## Sc$_3$Hf$_4$NbN$_8$ (scandium hafnium niobium nitride) (R$\bar{3}$m, no. 166)
r²SCAN results
electronic density of states N(E$_F$) with SO coupling: 0.26 per eV per atom
E$_{coh}$ with spin-orbit coupling: 7.02 eV per atom